r2SCAN meta-GGA gives the (11-20) surface of Th2N2Se (P-3m1) (6.0 Å film) a surface energy of 1.23 J/m2.

DFT (PBEsol) predicts that the (11-20) surface of ZnBaGe (P63/mmc) (thickness t = 8.8 Å) has a surface energy of 0.79 J/m2.

DFT (PBEsol) predicts that the (11-20) surface of Ga2Cu2ScY (P-3m1) (thickness t = 4.2 Å) has a surface energy of 1.63 J/m2.

r2SCAN+D3(BJ)-ATM predicts that the (001) surface of Ga2Ru (Fddd) (thickness t = 8.7 Å) has a surface energy of 2.02 J/m2.

HSE06 hybrid DFT gives the (001) surface of IrInO4 (P2/c) (5.3 Å film) (remark: doubtful: it includes the strain energy of another functional's geometry) a surface energy of 1.08 J/m2.

HSE06 hybrid DFT predicts that the (11-20) surface of UPt (R-3m) (8.5 Å film) (remark: doubtful: it includes the strain energy of another functional's geometry) has a surface energy of 1.12 J/m2.

r2SCAN meta-GGA gives the (110) surface of IrRuZrSc (F-43m) (thickness t = 9.1 Å) a surface energy of 2.19 J/m2.

r2SCAN meta-GGA predicts that the (11-20) surface of Zn3CdSe2Te2 (R3m) (thickness t = 8.4 Å) has a surface energy of 0.31 J/m2.